DFT results

1. BaLa<sub>2</sub>O<sub>4</sub> in Cmcm, #63, +1.5% strain along [100], no Poisson relaxation: vdW-DF-C09 harmonic mean of the directional hole effective masses 1.786 m₀
2. silicon tetrahydride (SiH<sub>4</sub>) in I-43m, #217: HSE06+D3 (remark: doubtful) harmonic mean of the directional hole effective masses 1.394 m₀
3. Ba<sub>2</sub>SeH<sub>2</sub> in I4/mmm, #139, ε_[100] = -0.8%, uniaxial: WC (remark: doubtful) harmonic mean of the directional hole effective masses 2.148 m₀
4. Sr<sub>2</sub>Ca<sub>2</sub>AsBiO in I4mm, #107, (110) biaxial strain, ε = +3%: PBEsol (remark: doubtful) harmonic mean of the directional hole effective masses 0.270 m₀
5. CsLaSn<sub>2</sub>O<sub>6</sub> in P4/mmm, #123: rSCAN (remark: doubtful) harmonic mean of the directional hole effective masses 2.176 m₀
6. CdZn<sub>5</sub>Se<sub>4</sub>Te<sub>2</sub> in P31m, #157, (0001) biaxial strain, ε = +1.6%: LDA harmonic mean of the directional hole effective masses 0.191 m₀
7. sulfurous anhydride (SO<sub>2</sub>) in Aea2, #41, +2% strain along [010], no Poisson relaxation: rev-vdW-DF2 harmonic mean of the directional hole effective masses 2.042 m₀, elastic strain energy -0.064 meV/atom, stress along the uniaxial loading direction (positive for tension) 0.358 GPa
8. Mg<sub>2</sub>Cu<sub>4</sub>SiGeS<sub>6</sub>Se<sub>2</sub> in Cm, #8: PBEsol harmonic mean of the directional hole effective masses 0.478 m₀
9. RuBi<sub>4</sub>Br<sub>2</sub> in I4/m, #87, (110) biaxial strain, ε = +3%: vdW-DF-cx (remark: doubtful: the cells may differ in a second way, such as a distortion that only some of them made, so their differences needn't come from the stated change) harmonic mean of the directional hole effective masses 0.835 m₀
10. C<sub>7</sub>H<sub>10</sub>O<sub>5</sub> in P2<sub>1</sub>, #4, at a pressure of 1.5 GPa: r2SCAN+D3(BJ) (remark: doubtful) harmonic mean of the directional hole effective masses 6.429 m₀
11. CaCdPH in R-3m: PBEsol harmonic mean of the directional hole effective masses 0.295 m₀, isotropic shear modulus μ (Hill approximation) 38.60 GPa, Hill-averaged Young's modulus 94.26 GPa, C<sub>11</sub> 120.0 GPa, C<sub>12</sub> 40.53 GPa
12. BeHg<sub>3</sub>SeTe<sub>3</sub> in Amm2, #38: TASK harmonic mean of the directional hole effective masses 0.139 m₀
13. HfSe2 in P42/nmc: TASK harmonic mean of the directional hole effective masses 0.372 m₀
14. TiSSe in I212121, -1% uniaxial strain along [010]: WC harmonic mean of the directional hole effective masses 0.751 m₀
15. Rb<sub>2</sub>CaMgAs<sub>2</sub> in P-4m2, #115: vdW-DF3-opt2 (remark: doubtful) harmonic mean of the directional hole effective masses 1.064 m₀
16. TlRbLi<sub>2</sub>TeSe in Pm, #6, (001) biaxial strain, ε = +3%: r²SCAN harmonic mean of the directional hole effective masses 0.526 m₀
17. AgAs<sub>2</sub>BiSe<sub>6</sub>, nanosheet: LDA harmonic mean of the directional hole effective masses 0.203 m₀
18. Ti<sub>3</sub>Pt<sub>2</sub>NiSi<sub>3</sub> in P3m1, #156, ε_[11-20] = +1%, uniaxial: LAK harmonic mean of the directional hole effective masses 1.734 m₀
19. lutetium scandium oxide (LuScO<sub>3</sub>) in R3m, #160, in the GaScO<sub>3</sub> lattice: PBEsol harmonic mean of the directional hole effective masses 1.054 m₀
20. PtSSe in P63mc, on the lattice of HfSSe: LDA harmonic mean of the directional hole effective masses 1.361 m₀
21. BeAs2 in P21/c, at 5 GPa: r²SCAN harmonic mean of the directional hole effective masses 0.309 m₀
22. ordered Mg<sub>0.75</sub>Cd<sub>0.25</sub>F<sub>2</sub> in Cmmm, #65, (100) biaxial strain, ε = +3%: LDA (remark: doubtful) harmonic mean of the directional hole effective masses 1.586 m₀
23. rosiaite (lead metaantimonate): LDA harmonic mean of the directional hole effective masses 0.674 m₀
24. MgHg<sub>3</sub>STe<sub>3</sub> in R3m, #160: rMGGAC harmonic mean of the directional hole effective masses 0.179 m₀
25. Sc<sub>4</sub>Se<sub>4</sub>TeS in C2/m, #12: r2SCAN+rVV10 harmonic mean of the directional hole effective masses 0.346 m₀
26. Zn<sub>2</sub>HgP<sub>6</sub>F<sub>6</sub> in C2/m, #12: r²SCAN (remark: doubtful) harmonic mean of the directional hole effective masses 2.632 m₀
27. strontium hexafluoroplumbate(IV) (SrPbF<sub>6</sub>) in R-3, #148: MN15-L (remark: doubtful) harmonic mean of the directional hole effective masses 2.755 m₀
28. Mo<sub>2</sub>O<sub>2</sub>ICl<sub>7</sub> in P1, #1, at a pressure of 0.5 GPa: GLLB-SC (remark: doubtful) harmonic mean of the directional hole effective masses 3.044 m₀
29. C<sub>20</sub>H<sub>16</sub> in P-1, #2, at a pressure of 3 GPa: r2SCAN+D3(BJ) (remark: doubtful: the cell isn't fully relaxed) harmonic mean of the directional hole effective masses 2.593 m₀
30. Ti<sub>2</sub>P<sub>2</sub>O<sub>9</sub> in P2<sub>1</sub>/c, #14, ε_[010] = -1.6%, uniaxial: PBEsol (remark: doubtful) harmonic mean of the directional hole effective masses 5.328 m₀
31. α-perfluoromethane in C2/c, #15, at a pressure of 8 GPa: PBEsol+D3(BJ) (remark: doubtful) harmonic mean of the directional hole effective masses 7.950 m₀
32. Mg2Zn3O5 in Imm2: BLYP (remark: doubtful) harmonic mean of the directional hole effective masses 0.859 m₀